First-principles data

TaVIr$_{2}$ (P4/mmm) (P4/mmm ordering, 100% unlike pairs) was studied in r²SCAN (remark: doubtful), where its ΔE relative to the P4/mmm ordered structure (0% unlike pairs) equals -0.209 meV/atom.